r2SCAN predicts that orthorhombic inverse perovskite Ca3GeO [Pnma] has an ion-clamped dielectric constant of 13.0, an ε_0 − ε_∞ of 16.2, a refractive index (RI) of 3.60, an optical anisotropy Δn of 0.012, a reflectance in the transparent region below the gap of 0.319 and an electronic polarizability of 19.9 Å³ per formula unit.
r2SCAN predicts that BaSiTeO6 [P-31c] has a phonon free energy at 50 K of 79 meV per atom, a phonon free energy at 100 K of 77 meV per atom, a phonon free energy at 200 K of 69 meV per atom, a phonon free energy at 298 K of 54 meV per atom, a phonon free energy at 600 K of -23 meV per atom and a phonon free energy at 1000 K of -180 meV per atom.